Computed values

Calculations on Na2ZnO2 (P21/c) with DFT-HSE06 yield a calculated smallest direct gap of 3.14 eV.
With DFT-HSE06, we obtain for CsTbBeSe₃ (Cmcm, no. 63) (remark: 4f levels left out) a calculated band-gap energy of 2.94 eV.